Simulation summary

Crystal  Case  Method  Remark  Result
an extra Mg atom in amorphous SiOCN with 11% H  charge +2, mean over cells' lowest sites  r2SCAN meta-GGA  this method missed its lab check; the glass is a bond-switching model  distance from Mg to its nearest atom 2.07 Å
a 2-atom Sb cluster on bare rutile TiO2(110)  lowest form found, unreacted with the surface  HSE06+D3(BJ)//r2SCAN+rVV10  the same calculation in r2SCAN+rVV10 missed its lab check; depends on the slab's thickness  binding energy per atom against free atoms (positive if bound) 2.14 eV